Calculated properties

According to DFT (r2SCAN), interstitial C near the SiO2/4H-SiC interfaces on both polar faces (4.5 Å deep in a-SiO2 on C-face 4H-SiC (000-1), interface 2, bonded to 1 O and 1 Si in charge state +2, to 1 O and 2 Si in charge state -2) (remark: one site in one model; includes a wider rearrangement of the stack; its rebonding leaves an atom further out short of a bond; involves a charge that breaks a bond of the interface's own; not converged with the cell's size; the same calculation in HSE06 missed its lab check) has an ε(0/-1) − E_VBM, 4H-SiC of 2.44 eV.